DFT results

compound; symmetry; method; reflectivity (450 nm) [%]; reflectivity (550 nm) [%]; reflectivity (633 nm) [%]; reflectivity (650 nm) [%]
AlAu3La2; Pmm2, orthorhombic; r2SCAN; 45; 53; 59; 60